| formula | symmetry | functional | volumetric mass density [g/cc] | energy above the convex hull of competing phases [meV/atom] |
|---|---|---|---|---|
| MnReI6 | P-31m | r2SCAN+U+rVV10 | 5.70 | 39 |